Calculated properties

SrYO₂ (strontium yttrium oxide) (space group Pca2₁) by DFT (r2SCAN) -> ΔHf -3.1 eV atom⁻¹
Al₃B (aluminum boride) (space group P3̄) by DFT (r2SCAN) -> ΔHf 0.1 eV atom⁻¹
TaGaC (tantalum gallium carbide) (space group Pma2) by DFT (r2SCAN) -> ΔHf -0.4 eV atom⁻¹
In₃C (indium carbide) (space group Pm3̄m) by DFT (r2SCAN) -> ΔHf 1.1 eV atom⁻¹
PtAl₄Ge₅ (platinum aluminum germanide) (space group P3̄m1) by DFT (r2SCAN) -> ΔHf -0.3 eV atom⁻¹
Zn₂ScAlS₅ (zinc scandium aluminum sulfide) (space group P3m1) by optB86b-vdW -> ΔHf -1.2 eV atom⁻¹
NiCo2SnO6 (space group P-1) by r2SCAN+U+rVV10 -> ΔHf -1.3 eV atom⁻¹
ReCoCu2AuGe (space group P31m) by DFT (r2SCAN) -> ΔHf 0.0 eV atom⁻¹